First-principles data

## I-terminated Ge(100)-(2×1), one I per dimer atom, etch step (*Ge)2(*GeI)GeI + Cl2(g) → (*Ge)2GeICl + *GeICl (Cl2 breaking the Ge-Ge dimer bond), 1.28 nm² surface cell
r2SCAN+rVV10 results
length of the new Ge-Cl bond in the product (shorter of two): 2.26 Å
length of the new Ge-Cl bond in the product (longer of two): 2.34 Å